{"formula": "cubic Ru4Hf3Si", "sg": "Im-3m, cubic", "xc": "PET-OMAD-S (machine-learned potential)", "shear modulus (Hill average) [GPa]": 118.8, "Young's modulus (Hill average) [GPa]": 300.8, "highest zone-centre vibration of the computed cell [cm⁻¹]": 236.0, "energy of mixing from RuSi and RuHf in the Pm-3m structure [meV/atom]": 9.377, "Poisson's ratio (Hill average)": 0.266, "longitudinal speed of sound in a polycrystal [km/s]": 5.345}
{"formula": "Cu2CdSnTe4", "sg": "I-42m", "case": "+1.6% uniaxial strain along [001]", "xc": "BEEF-vdW", "volume [Å³ per atom]": 32.2}
{"formula": "triclinic LiAgSc2Se3Te", "sg": "P1, triclinic", "xc": "PBE0", "calculated band gap [eV]": 3.16}
{"formula": "trigonal ordered Ga0.75Al0.25N", "sg": "P3m1, trigonal", "case": "biaxially strained by +2.4% in the (0001) plane, cell otherwise fixed", "xc": "vdW-DF3-opt2", "energy relative to the unstrained cell [meV/atom]": 17.60, "mean in-plane stress, positive in tension [GPa]": 10.01}
{"formula": "tetragonal CaCdSe2", "sg": "P4/mmm, tetragonal", "xc": "r2SCAN", "density of states within about 0.2 eV of the Fermi level [states/eV per atom]": 0.084}
{"formula": "trigonal ordered ZrS1.5Te0.5", "sg": "P3m1, trigonal", "case": "+1% isotropic strain within the (0001) plane", "xc": "LDA", "density of states within about 0.2 eV of the Fermi level [states/eV per atom]": 0.252}
{"formula": "Zr3TiP2Te4", "sg": "Pm", "xc": "r2SCAN+D3(BJ)", "mean distance from the Te site to its 3 nearest neighbours [Å]": 2.868}
{"formula": "monoclinic Ag2HgSiS2Se2", "sg": "C2, monoclinic", "xc": "HSE06", "remark": "without LO-TO splitting", "top optical phonon [cm⁻¹]": 505}
{"formula": "tetragonal ZrTiPd", "sg": "P4/nmm, tetragonal", "case": "+0.8% isotropic strain within the (001) plane", "xc": "PBEsol", "lowest optical phonon at the zone centre (negative if imaginary) [cm⁻¹]": 88.30}
{"formula": "Sr2Cu2InSi", "sg": "P4mm", "case": "on the lattice of Sr2Ir2InSi", "xc": "rev-vdW-DF2", "density of states within about 0.2 eV of the Fermi level [states/eV per atom]": 0.550}
{"formula": "trigonal Mg2Zn2S3Se", "sg": "P3m1, trigonal", "xc": "HSE06", "remark": "without LO-TO splitting", "top optical phonon [cm⁻¹]": 387}
{"formula": "monoclinic BaCrSO", "sg": "P21/m, monoclinic", "xc": "AM05", "remark": "doubtful: it includes the strain energy of another functional's geometry", "energy of formation [eV per atom]": -1.72}